Compound & Space group & Theory & Result \\
\hline
monoclinic Cs$_3$PCl$_6$ & No. 14 & r2SCAN+rVV10 & average Cs Bader charge 0.87 e; average P Bader charge 1.22 e; average Cl Bader charge -0.64 e \\
tetragonal Sr$_2$InBi$_5$ & No. 139 & r2SCAN+rVV10 & average Sr Bader charge 1.34 e; average In Bader charge -0.09 e; average Bi Bader charge -0.52 e \\
trigonal NaLiMoCl$_6$ & No. 163 & r2SCAN+U & average Na Bader charge 0.89 e; average Li Bader charge 0.91 e; average Mo Bader charge 2.03 e; average Cl Bader charge -0.64 e \\
orthorhombic La$_2$Cu$_2$Ag & No. 65 & DFT (r2SCAN) & average La Bader charge 1.34 e; average Cu Bader charge -0.79 e; average Ag Bader charge -1.09 e \\